| Formula | Symmetry | System | Theory | Remark | Formation energy from the elements [eV atom⁻¹] |
|---|---|---|---|---|---|
| Pb$_4$Se$_3$S | Pm$\bar{3}$m, No. 221 | - | PBE | - | -0.55 |
| HfNbCN | P3m1, No. 156 | - | PBE | - | -1.07 |
| CdMg$_2$Bi$_2$ | P$\bar{3}$m1, No. 164 | - | SevenNet-l3i5 (machine-learned potential) | - | -0.09 |
| Ga$_2$AlSb$_3$ | P3m1, No. 156 | P3m1 atomic arrangement with 33% mixed pairs | LAK | doubtful: it includes the strain energy of another functional's geometry | -0.26 |